Randomly placed Ar atoms on Mo sites in Mo (space group Im-3m) (3.0 per 100 lattice sites) was studied in DFT (PBEsol), where its typical distance from Ar to the nearest Ar equals 5.27 Å, its typical distance from Ar to the nearest Mo equals 2.68 Å and its typical distance from Mo to the nearest Mo equals 2.67 Å.